First-principles data

Task: estimate the DD-PBE0 on HSE06 geometries result for the (Ti_Al + Zn_Al) complex in wurtzite aluminum nitride (P6_3mc) (charge -1, spin 1/2, about Cs symmetry, nucleus: Zn with 4 N at 2.00 to 2.05 Å, part of the defect, 2.95 Å from the atom with the most spin).
Answer: quadrupole coupling eQVzz/h of ⁶⁷Zn 9.34 MHz and net spin on the atom (in its Voronoi cell) 0.003 electrons

Task: estimate the PBEsol on HSE06 geometries result for C on Al's site next to Zn on Al's site in alpha-Al2O3 (R-3c) (charge +3, spin 3/2, about C3 symmetry, nucleus: Zn with 3 O at 1.88 Å, part of the defect, 5.19 Å from the atom with the most spin) (remark: a state with opposed spins is lower; the ground state is unsure).
Answer: quadrupole coupling eQVzz/h of ⁶⁷Zn 45.9 MHz and net spin on the atom (in its Voronoi cell) 0.000 electrons